formula	symmetry	functional	average volume per atom [Å³/atom]
germanium tetrahydride	P2$_1$2$_1$2$_1$, #19	r²SCAN+rVV10	13
Y$_2$Tl	P6$_3$/mmc, #194	r²SCAN	28
LiGeSiN$_3$	Cc, #9	r²SCAN	10
ZnZrNb2N4	Pnnm	r²SCAN	11